First-principles data

Mo₂SSe₂Te (Cm, No. 8) by LDA -> m_h* (harmonic average over directions) 1.276 m₀